Simulation summary

rSCAN run on ordered Zn0.5Cd0.5O (space group P4/mmm) (remark: doubtful: it includes the strain energy of another functional's geometry) finished: energy of mixing from CdO and ZnO in the Fm-3m structure = 122.7 meV/atom